Boltzmann equation in PET-MAD, on a structure that the potential relaxed and DFT didn't predicts that NaCu3Hf2O6 (C2/m) (temperature: 300) has a MLIP-BTE fraction of phonon thermal conductivity arising from intermode tunneling at room temperature of 3.52 %, a relative weight of the four-phonon channel in the scattering of phonons that carry heat, from MLIP-based Boltzmann transport at room temperature of 15.6 %, a phonon mean free path at 50% cumulative lattice thermal conductivity at room temperature (BTE, machine-learning potential) of 68.1 nm, a MLIP lattice thermal conductivity in the a direction at room temperature from the phonon BTE of 5.53 W/(m·K), a lattice thermal conductivity κ_b at room temperature from BTE calculations with an ML potential of 3.99 W/(m·K) and a c-axis lattice thermal conductivity at room temperature from the Boltzmann transport equation with a machine-learned potential of 9.32 W/(m·K).
Boltzmann equation in PET-OMat, on a structure that the potential relaxed and DFT didn't predicts that bismuth nickelate (P21/c) (temperature: 300) has a MLIP-BTE fraction of phonon thermal conductivity arising from intermode tunneling at room temperature of 60.73 %, a relative weight of the four-phonon channel in the scattering of phonons that carry heat, from MLIP-based Boltzmann transport at room temperature of 17.4 %, a phonon mean free path at 50% cumulative lattice thermal conductivity at room temperature (BTE, machine-learning potential) of 5.0 nm, a MLIP lattice thermal conductivity in the a direction at room temperature from the phonon BTE of 0.75 W/(m·K), a lattice thermal conductivity κ_b at room temperature from BTE calculations with an ML potential of 0.80 W/(m·K) and a c-axis lattice thermal conductivity at room temperature from the Boltzmann transport equation with a machine-learned potential of 0.74 W/(m·K).
Boltzmann equation in PET-OMat, on a structure that the potential relaxed and DFT didn't predicts that Ag2BiNi3O8 (P4332) (temperature: 300) has a MLIP-BTE fraction of phonon thermal conductivity arising from intermode tunneling at room temperature of 32.00 %, a relative weight of the four-phonon channel in the scattering of phonons that carry heat, from MLIP-based Boltzmann transport at room temperature of 6.0 %, a phonon mean free path at 50% cumulative lattice thermal conductivity at room temperature (BTE, machine-learning potential) of 13.9 nm, a MLIP lattice thermal conductivity in the a direction at room temperature from the phonon BTE of 1.41 W/(m·K), a lattice thermal conductivity κ_b at room temperature from BTE calculations with an ML potential of 1.41 W/(m·K) and a c-axis lattice thermal conductivity at room temperature from the Boltzmann transport equation with a machine-learned potential of 1.41 W/(m·K).
Boltzmann equation in PET-MAD, on a structure that the potential relaxed and DFT didn't gives aluminum antimonate (Cmmm) (temperature: 300) a MLIP-BTE fraction of phonon thermal conductivity arising from intermode tunneling at room temperature of 0.70 %, a relative weight of the four-phonon channel in the scattering of phonons that carry heat, from MLIP-based Boltzmann transport at room temperature of 2.7 %, a phonon mean free path at 50% cumulative lattice thermal conductivity at room temperature (BTE, machine-learning potential) of 65.4 nm, a MLIP lattice thermal conductivity in the a direction at room temperature from the phonon BTE of 26.23 W/(m·K), a lattice thermal conductivity κ_b at room temperature from BTE calculations with an ML potential of 42.70 W/(m·K) and a c-axis lattice thermal conductivity at room temperature from the Boltzmann transport equation with a machine-learned potential of 54.11 W/(m·K).
Boltzmann equation in PET-MAD, on a structure that the potential relaxed and DFT didn't predicts that Na3AlAs2 (P21/c) (temperature: 300) has a MLIP-BTE fraction of phonon thermal conductivity arising from intermode tunneling at room temperature of 23.42 %, a relative weight of the four-phonon channel in the scattering of phonons that carry heat, from MLIP-based Boltzmann transport at room temperature of 9.5 %, a phonon mean free path at 50% cumulative lattice thermal conductivity at room temperature (BTE, machine-learning potential) of 12.3 nm, a MLIP lattice thermal conductivity in the a direction at room temperature from the phonon BTE of 1.13 W/(m·K), a lattice thermal conductivity κ_b at room temperature from BTE calculations with an ML potential of 1.28 W/(m·K) and a c-axis lattice thermal conductivity at room temperature from the Boltzmann transport equation with a machine-learned potential of 1.09 W/(m·K).
Boltzmann equation in PET-OMat, on a structure that the potential relaxed and DFT didn't predicts that MoBO4 (I41/amd) (temperature: 300) has a MLIP-BTE fraction of phonon thermal conductivity arising from intermode tunneling at room temperature of 0.99 %, a relative weight of the four-phonon channel in the scattering of phonons that carry heat, from MLIP-based Boltzmann transport at room temperature of 2.1 %, a phonon mean free path at 50% cumulative lattice thermal conductivity at room temperature (BTE, machine-learning potential) of 121.9 nm, a MLIP lattice thermal conductivity in the a direction at room temperature from the phonon BTE of 29.99 W/(m·K), a lattice thermal conductivity κ_b at room temperature from BTE calculations with an ML potential of 29.99 W/(m·K) and a c-axis lattice thermal conductivity at room temperature from the Boltzmann transport equation with a machine-learned potential of 54.57 W/(m·K).
Boltzmann equation in PET-OMAD, on a structure that the potential relaxed and DFT didn't predicts that Cs2AgVTe4 (Fddd) (temperature: 300) has a MLIP-BTE fraction of phonon thermal conductivity arising from intermode tunneling at room temperature of 36.00 %, a relative weight of the four-phonon channel in the scattering of phonons that carry heat, from MLIP-based Boltzmann transport at room temperature of 22.0 %, a phonon mean free path at 50% cumulative lattice thermal conductivity at room temperature (BTE, machine-learning potential) of 3.2 nm, a MLIP lattice thermal conductivity in the a direction at room temperature from the phonon BTE of 0.36 W/(m·K), a lattice thermal conductivity κ_b at room temperature from BTE calculations with an ML potential of 0.20 W/(m·K) and a c-axis lattice thermal conductivity at room temperature from the Boltzmann transport equation with a machine-learned potential of 0.17 W/(m·K).
Boltzmann equation in PET-OMat, on a structure that the potential relaxed and DFT didn't predicts that Lu2MnO4 (Fd-3m) (temperature: 300, grain: 50) has a MLIP-BTE fraction of phonon thermal conductivity arising from intermode tunneling at room temperature of 3.82 %, a relative weight of the four-phonon channel in the scattering of phonons that carry heat, from MLIP-based Boltzmann transport at room temperature of 5.6 %, a phonon mean free path at 50% cumulative lattice thermal conductivity at room temperature (BTE, machine-learning potential) of 95.9 nm, a MLIP lattice thermal conductivity in the a direction at room temperature from the phonon BTE of 11.42 W/(m·K), a lattice thermal conductivity κ_b at room temperature from BTE calculations with an ML potential of 11.42 W/(m·K) and a c-axis lattice thermal conductivity at room temperature from the Boltzmann transport equation with a machine-learned potential of 11.42 W/(m·K).
Boltzmann equation in PET-MAD, on a structure that the potential relaxed and DFT didn't gives AgSi4As3 (P-43m) (temperature: 300, grain: 50) a MLIP-BTE fraction of phonon thermal conductivity arising from intermode tunneling at room temperature of 8.79 %, a relative weight of the four-phonon channel in the scattering of phonons that carry heat, from MLIP-based Boltzmann transport at room temperature of 14.5 %, a phonon mean free path at 50% cumulative lattice thermal conductivity at room temperature (BTE, machine-learning potential) of 6.0 nm, a MLIP lattice thermal conductivity in the a direction at room temperature from the phonon BTE of 2.18 W/(m·K), a lattice thermal conductivity κ_b at room temperature from BTE calculations with an ML potential of 2.18 W/(m·K) and a c-axis lattice thermal conductivity at room temperature from the Boltzmann transport equation with a machine-learned potential of 2.18 W/(m·K).
Boltzmann equation in PET-MAD, on a structure that the potential relaxed and DFT didn't predicts that CuAuO2 (P21/c) (temperature: 300) has a MLIP-BTE fraction of phonon thermal conductivity arising from intermode tunneling at room temperature of 1.55 %, a relative weight of the four-phonon channel in the scattering of phonons that carry heat, from MLIP-based Boltzmann transport at room temperature of 17.4 %, a phonon mean free path at 50% cumulative lattice thermal conductivity at room temperature (BTE, machine-learning potential) of 17.9 nm, a MLIP lattice thermal conductivity in the a direction at room temperature from the phonon BTE of 8.52 W/(m·K), a lattice thermal conductivity κ_b at room temperature from BTE calculations with an ML potential of 8.68 W/(m·K) and a c-axis lattice thermal conductivity at room temperature from the Boltzmann transport equation with a machine-learned potential of 11.29 W/(m·K).
Boltzmann equation in PET-MAD, on a structure that the potential relaxed and DFT didn't predicts that Cu3O4 (P4/m) (temperature: 300) has a MLIP-BTE fraction of phonon thermal conductivity arising from intermode tunneling at room temperature of 0.29 %, a relative weight of the four-phonon channel in the scattering of phonons that carry heat, from MLIP-based Boltzmann transport at room temperature of 3.9 %, a phonon mean free path at 50% cumulative lattice thermal conductivity at room temperature (BTE, machine-learning potential) of 71.0 nm, a MLIP lattice thermal conductivity in the a direction at room temperature from the phonon BTE of 25.39 W/(m·K), a lattice thermal conductivity κ_b at room temperature from BTE calculations with an ML potential of 25.39 W/(m·K) and a c-axis lattice thermal conductivity at room temperature from the Boltzmann transport equation with a machine-learned potential of 116.11 W/(m·K).
Boltzmann equation in PET-MAD, on a structure that the potential relaxed and DFT didn't gives GaB4N5 (P3) (temperature: 300, grain: 20) a MLIP-BTE fraction of phonon thermal conductivity arising from intermode tunneling at room temperature of 8.97 %, a relative weight of the four-phonon channel in the scattering of phonons that carry heat, from MLIP-based Boltzmann transport at room temperature of 4.1 %, a phonon mean free path at 50% cumulative lattice thermal conductivity at room temperature (BTE, machine-learning potential) of 55.5 nm, a MLIP lattice thermal conductivity in the a direction at room temperature from the phonon BTE of 30.00 W/(m·K), a lattice thermal conductivity κ_b at room temperature from BTE calculations with an ML potential of 30.00 W/(m·K) and a c-axis lattice thermal conductivity at room temperature from the Boltzmann transport equation with a machine-learned potential of 14.31 W/(m·K).
Boltzmann equation in PET-MAD, on a structure that the potential relaxed and DFT didn't predicts that Cs2Zn3Se4 (Ibam) (temperature: 300) has a MLIP-BTE fraction of phonon thermal conductivity arising from intermode tunneling at room temperature of 16.10 %, a relative weight of the four-phonon channel in the scattering of phonons that carry heat, from MLIP-based Boltzmann transport at room temperature of 14.4 %, a phonon mean free path at 50% cumulative lattice thermal conductivity at room temperature (BTE, machine-learning potential) of 10.9 nm, a MLIP lattice thermal conductivity in the a direction at room temperature from the phonon BTE of 1.03 W/(m·K), a lattice thermal conductivity κ_b at room temperature from BTE calculations with an ML potential of 1.00 W/(m·K) and a c-axis lattice thermal conductivity at room temperature from the Boltzmann transport equation with a machine-learned potential of 0.65 W/(m·K).
Boltzmann equation in PET-MAD, on a structure that the potential relaxed and DFT didn't gives MgAl2SiN4 (Pmn21) (temperature: 300) a MLIP-BTE fraction of phonon thermal conductivity arising from intermode tunneling at room temperature of 0.30 %, a relative weight of the four-phonon channel in the scattering of phonons that carry heat, from MLIP-based Boltzmann transport at room temperature of 1.9 %, a phonon mean free path at 50% cumulative lattice thermal conductivity at room temperature (BTE, machine-learning potential) of 223.3 nm, a MLIP lattice thermal conductivity in the a direction at room temperature from the phonon BTE of 88.43 W/(m·K), a lattice thermal conductivity κ_b at room temperature from BTE calculations with an ML potential of 95.20 W/(m·K) and a c-axis lattice thermal conductivity at room temperature from the Boltzmann transport equation with a machine-learned potential of 94.69 W/(m·K).
Boltzmann equation in PET-MAD, on a structure that the potential relaxed and DFT didn't predicts that CuBe2AlSe4 (I-4) (temperature: 300) has a MLIP-BTE fraction of phonon thermal conductivity arising from intermode tunneling at room temperature of 0.77 %, a relative weight of the four-phonon channel in the scattering of phonons that carry heat, from MLIP-based Boltzmann transport at room temperature of 10.7 %, a phonon mean free path at 50% cumulative lattice thermal conductivity at room temperature (BTE, machine-learning potential) of 230.1 nm, a MLIP lattice thermal conductivity in the a direction at room temperature from the phonon BTE of 12.98 W/(m·K), a lattice thermal conductivity κ_b at room temperature from BTE calculations with an ML potential of 12.98 W/(m·K) and a c-axis lattice thermal conductivity at room temperature from the Boltzmann transport equation with a machine-learned potential of 11.61 W/(m·K).
Boltzmann equation in PET-MAD, on a structure that the potential relaxed and DFT didn't predicts that BaLa2Si2O8 (P3) (temperature: 300) has a MLIP-BTE fraction of phonon thermal conductivity arising from intermode tunneling at room temperature of 69.07 %, a relative weight of the four-phonon channel in the scattering of phonons that carry heat, from MLIP-based Boltzmann transport at room temperature of 14.9 %, a phonon mean free path at 50% cumulative lattice thermal conductivity at room temperature (BTE, machine-learning potential) of 0.9 nm, a MLIP lattice thermal conductivity in the a direction at room temperature from the phonon BTE of 0.56 W/(m·K), a lattice thermal conductivity κ_b at room temperature from BTE calculations with an ML potential of 0.56 W/(m·K) and a c-axis lattice thermal conductivity at room temperature from the Boltzmann transport equation with a machine-learned potential of 0.86 W/(m·K).
Boltzmann equation in PET-OMat, on a structure that the potential relaxed and DFT didn't predicts that Sr3MgZn2Mn2Pt4O18 (C2/m) (temperature: 300) has a MLIP-BTE fraction of phonon thermal conductivity arising from intermode tunneling at room temperature of 7.07 %, a relative weight of the four-phonon channel in the scattering of phonons that carry heat, from MLIP-based Boltzmann transport at room temperature of 5.7 %, a phonon mean free path at 50% cumulative lattice thermal conductivity at room temperature (BTE, machine-learning potential) of 18.6 nm, a MLIP lattice thermal conductivity in the a direction at room temperature from the phonon BTE of 6.51 W/(m·K), a lattice thermal conductivity κ_b at room temperature from BTE calculations with an ML potential of 6.89 W/(m·K) and a c-axis lattice thermal conductivity at room temperature from the Boltzmann transport equation with a machine-learned potential of 1.96 W/(m·K).
Boltzmann equation in PET-MAD, on a structure that the potential relaxed and DFT didn't predicts that MgZnSe2 (P-4m2) (temperature: 300) has a MLIP-BTE fraction of phonon thermal conductivity arising from intermode tunneling at room temperature of 0.28 %, a relative weight of the four-phonon channel in the scattering of phonons that carry heat, from MLIP-based Boltzmann transport at room temperature of 15.5 %, a phonon mean free path at 50% cumulative lattice thermal conductivity at room temperature (BTE, machine-learning potential) of 118.5 nm, a MLIP lattice thermal conductivity in the a direction at room temperature from the phonon BTE of 17.99 W/(m·K), a lattice thermal conductivity κ_b at room temperature from BTE calculations with an ML potential of 17.99 W/(m·K) and a c-axis lattice thermal conductivity at room temperature from the Boltzmann transport equation with a machine-learned potential of 15.87 W/(m·K).
Boltzmann equation in PET-MAD, on a structure that the potential relaxed and DFT didn't gives tungsten trioxide (P63) (temperature: 300) a MLIP-BTE fraction of phonon thermal conductivity arising from intermode tunneling at room temperature of 15.17 %, a relative weight of the four-phonon channel in the scattering of phonons that carry heat, from MLIP-based Boltzmann transport at room temperature of 7.7 %, a phonon mean free path at 50% cumulative lattice thermal conductivity at room temperature (BTE, machine-learning potential) of 7.4 nm, a MLIP lattice thermal conductivity in the a direction at room temperature from the phonon BTE of 3.09 W/(m·K), a lattice thermal conductivity κ_b at room temperature from BTE calculations with an ML potential of 3.09 W/(m·K) and a c-axis lattice thermal conductivity at room temperature from the Boltzmann transport equation with a machine-learned potential of 7.51 W/(m·K).
Boltzmann equation in PET-MAD, on a structure that the potential relaxed and DFT didn't predicts that ordered Na3BiMg1.5Hg0.5O6 (P2) (temperature: 300) has a MLIP-BTE fraction of phonon thermal conductivity arising from intermode tunneling at room temperature of 20.32 %, a relative weight of the four-phonon channel in the scattering of phonons that carry heat, from MLIP-based Boltzmann transport at room temperature of 5.5 %, a phonon mean free path at 50% cumulative lattice thermal conductivity at room temperature (BTE, machine-learning potential) of 14.0 nm, a MLIP lattice thermal conductivity in the a direction at room temperature from the phonon BTE of 2.74 W/(m·K), a lattice thermal conductivity κ_b at room temperature from BTE calculations with an ML potential of 2.15 W/(m·K) and a c-axis lattice thermal conductivity at room temperature from the Boltzmann transport equation with a machine-learned potential of 1.94 W/(m·K).
Boltzmann equation in PET-MAD, on a structure that the potential relaxed and DFT didn't predicts that BiAsO3 (P41) (temperature: 300) has a MLIP-BTE fraction of phonon thermal conductivity arising from intermode tunneling at room temperature of 31.47 %, a relative weight of the four-phonon channel in the scattering of phonons that carry heat, from MLIP-based Boltzmann transport at room temperature of 15.6 %, a phonon mean free path at 50% cumulative lattice thermal conductivity at room temperature (BTE, machine-learning potential) of 6.9 nm, a MLIP lattice thermal conductivity in the a direction at room temperature from the phonon BTE of 1.17 W/(m·K), a lattice thermal conductivity κ_b at room temperature from BTE calculations with an ML potential of 1.17 W/(m·K) and a c-axis lattice thermal conductivity at room temperature from the Boltzmann transport equation with a machine-learned potential of 1.12 W/(m·K).
Boltzmann equation in PET-MAD, on a structure that the potential relaxed and DFT didn't gives monoclinic barium orthotitanate (temperature: 300) a MLIP-BTE fraction of phonon thermal conductivity arising from intermode tunneling at room temperature of 32.07 %, a relative weight of the four-phonon channel in the scattering of phonons that carry heat, from MLIP-based Boltzmann transport at room temperature of 10.9 %, a phonon mean free path at 50% cumulative lattice thermal conductivity at room temperature (BTE, machine-learning potential) of 8.0 nm, a MLIP lattice thermal conductivity in the a direction at room temperature from the phonon BTE of 1.12 W/(m·K), a lattice thermal conductivity κ_b at room temperature from BTE calculations with an ML potential of 1.45 W/(m·K) and a c-axis lattice thermal conductivity at room temperature from the Boltzmann transport equation with a machine-learned potential of 1.08 W/(m·K).
Boltzmann equation in PET-MAD, on a structure that the potential relaxed and DFT didn't predicts that CsCdSb (P213) (temperature: 300) has a MLIP-BTE fraction of phonon thermal conductivity arising from intermode tunneling at room temperature of 6.00 %, a relative weight of the four-phonon channel in the scattering of phonons that carry heat, from MLIP-based Boltzmann transport at room temperature of 13.0 %, a phonon mean free path at 50% cumulative lattice thermal conductivity at room temperature (BTE, machine-learning potential) of 28.6 nm, a MLIP lattice thermal conductivity in the a direction at room temperature from the phonon BTE of 1.15 W/(m·K), a lattice thermal conductivity κ_b at room temperature from BTE calculations with an ML potential of 1.15 W/(m·K) and a c-axis lattice thermal conductivity at room temperature from the Boltzmann transport equation with a machine-learned potential of 1.15 W/(m·K).
Boltzmann equation in PET-MAD, on a structure that the potential relaxed and DFT didn't gives Pb3Cu2O4 (P42/nnm) (temperature: 300) a MLIP-BTE fraction of phonon thermal conductivity arising from intermode tunneling at room temperature of 20.55 %, a relative weight of the four-phonon channel in the scattering of phonons that carry heat, from MLIP-based Boltzmann transport at room temperature of 6.8 %, a phonon mean free path at 50% cumulative lattice thermal conductivity at room temperature (BTE, machine-learning potential) of 19.4 nm, a MLIP lattice thermal conductivity in the a direction at room temperature from the phonon BTE of 1.25 W/(m·K), a lattice thermal conductivity κ_b at room temperature from BTE calculations with an ML potential of 1.25 W/(m·K) and a c-axis lattice thermal conductivity at room temperature from the Boltzmann transport equation with a machine-learned potential of 1.24 W/(m·K).
Boltzmann equation in PET-MAD, on a structure that the potential relaxed and DFT didn't gives ordered Mg2.5Zn0.5SbAs (P3m1) (temperature: 300) a MLIP-BTE fraction of phonon thermal conductivity arising from intermode tunneling at room temperature of 25.82 %, a relative weight of the four-phonon channel in the scattering of phonons that carry heat, from MLIP-based Boltzmann transport at room temperature of 9.7 %, a phonon mean free path at 50% cumulative lattice thermal conductivity at room temperature (BTE, machine-learning potential) of 5.9 nm, a MLIP lattice thermal conductivity in the a direction at room temperature from the phonon BTE of 0.90 W/(m·K), a lattice thermal conductivity κ_b at room temperature from BTE calculations with an ML potential of 0.90 W/(m·K) and a c-axis lattice thermal conductivity at room temperature from the Boltzmann transport equation with a machine-learned potential of 0.83 W/(m·K).
Boltzmann equation in PET-MAD, on a structure that the potential relaxed and DFT didn't predicts that ordered AuSbTe0.5Se0.5 (P21/c) (temperature: 300) has a MLIP-BTE fraction of phonon thermal conductivity arising from intermode tunneling at room temperature of 8.62 %, a relative weight of the four-phonon channel in the scattering of phonons that carry heat, from MLIP-based Boltzmann transport at room temperature of 12.5 %, a phonon mean free path at 50% cumulative lattice thermal conductivity at room temperature (BTE, machine-learning potential) of 22.4 nm, a MLIP lattice thermal conductivity in the a direction at room temperature from the phonon BTE of 1.52 W/(m·K), a lattice thermal conductivity κ_b at room temperature from BTE calculations with an ML potential of 0.63 W/(m·K) and a c-axis lattice thermal conductivity at room temperature from the Boltzmann transport equation with a machine-learned potential of 1.81 W/(m·K).
Boltzmann equation in PET-MAD, on a structure that the potential relaxed and DFT didn't gives ZrSnO4 (I-4m2) (temperature: 300) a MLIP-BTE fraction of phonon thermal conductivity arising from intermode tunneling at room temperature of 1.55 %, a relative weight of the four-phonon channel in the scattering of phonons that carry heat, from MLIP-based Boltzmann transport at room temperature of 5.6 %, a phonon mean free path at 50% cumulative lattice thermal conductivity at room temperature (BTE, machine-learning potential) of 44.0 nm, a MLIP lattice thermal conductivity in the a direction at room temperature from the phonon BTE of 23.11 W/(m·K), a lattice thermal conductivity κ_b at room temperature from BTE calculations with an ML potential of 23.11 W/(m·K) and a c-axis lattice thermal conductivity at room temperature from the Boltzmann transport equation with a machine-learned potential of 11.35 W/(m·K).
Boltzmann equation in PET-MAD, on a structure that the potential relaxed and DFT didn't predicts that SrLaAlGeO6 (F-43m) (temperature: 300) has a MLIP-BTE fraction of phonon thermal conductivity arising from intermode tunneling at room temperature of 8.00 %, a relative weight of the four-phonon channel in the scattering of phonons that carry heat, from MLIP-based Boltzmann transport at room temperature of 14.0 %, a phonon mean free path at 50% cumulative lattice thermal conductivity at room temperature (BTE, machine-learning potential) of 5.7 nm, a MLIP lattice thermal conductivity in the a direction at room temperature from the phonon BTE of 7.44 W/(m·K), a lattice thermal conductivity κ_b at room temperature from BTE calculations with an ML potential of 7.44 W/(m·K) and a c-axis lattice thermal conductivity at room temperature from the Boltzmann transport equation with a machine-learned potential of 7.44 W/(m·K).
Boltzmann equation in PET-MAD, on a structure that the potential relaxed and DFT didn't gives MgZr2Ge2B2O12 (R-3) (temperature: 300) a MLIP-BTE fraction of phonon thermal conductivity arising from intermode tunneling at room temperature of 5.83 %, a relative weight of the four-phonon channel in the scattering of phonons that carry heat, from MLIP-based Boltzmann transport at room temperature of 2.6 %, a phonon mean free path at 50% cumulative lattice thermal conductivity at room temperature (BTE, machine-learning potential) of 28.1 nm, a MLIP lattice thermal conductivity in the a direction at room temperature from the phonon BTE of 9.30 W/(m·K), a lattice thermal conductivity κ_b at room temperature from BTE calculations with an ML potential of 9.30 W/(m·K) and a c-axis lattice thermal conductivity at room temperature from the Boltzmann transport equation with a machine-learned potential of 3.75 W/(m·K).
Boltzmann equation in PET-OMat, on a structure that the potential relaxed and DFT didn't predicts that Cu2Mn2S3 (Cmc21) (temperature: 300) has a MLIP-BTE fraction of phonon thermal conductivity arising from intermode tunneling at room temperature of 8.41 %, a relative weight of the four-phonon channel in the scattering of phonons that carry heat, from MLIP-based Boltzmann transport at room temperature of 20.8 %, a phonon mean free path at 50% cumulative lattice thermal conductivity at room temperature (BTE, machine-learning potential) of 13.9 nm, a MLIP lattice thermal conductivity in the a direction at room temperature from the phonon BTE of 2.24 W/(m·K), a lattice thermal conductivity κ_b at room temperature from BTE calculations with an ML potential of 2.18 W/(m·K) and a c-axis lattice thermal conductivity at room temperature from the Boltzmann transport equation with a machine-learned potential of 1.36 W/(m·K).
Boltzmann equation in PET-MAD, on a structure that the potential relaxed and DFT didn't predicts that PbYAlTe4 (Pnma) (temperature: 300) has a MLIP-BTE fraction of phonon thermal conductivity arising from intermode tunneling at room temperature of 13.08 %, a relative weight of the four-phonon channel in the scattering of phonons that carry heat, from MLIP-based Boltzmann transport at room temperature of 10.3 %, a phonon mean free path at 50% cumulative lattice thermal conductivity at room temperature (BTE, machine-learning potential) of 27.7 nm, a MLIP lattice thermal conductivity in the a direction at room temperature from the phonon BTE of 0.60 W/(m·K), a lattice thermal conductivity κ_b at room temperature from BTE calculations with an ML potential of 0.90 W/(m·K) and a c-axis lattice thermal conductivity at room temperature from the Boltzmann transport equation with a machine-learned potential of 0.99 W/(m·K).
Boltzmann equation in PET-MAD, on a structure that the potential relaxed and DFT didn't gives hafnium disulfide (P-3m1) (temperature: 300) a MLIP-BTE fraction of phonon thermal conductivity arising from intermode tunneling at room temperature of 1.00 %, a relative weight of the four-phonon channel in the scattering of phonons that carry heat, from MLIP-based Boltzmann transport at room temperature of 13.0 %, a phonon mean free path at 50% cumulative lattice thermal conductivity at room temperature (BTE, machine-learning potential) of 80.3 nm, a MLIP lattice thermal conductivity in the a direction at room temperature from the phonon BTE of 16.47 W/(m·K), a lattice thermal conductivity κ_b at room temperature from BTE calculations with an ML potential of 16.47 W/(m·K) and a c-axis lattice thermal conductivity at room temperature from the Boltzmann transport equation with a machine-learned potential of 0.69 W/(m·K).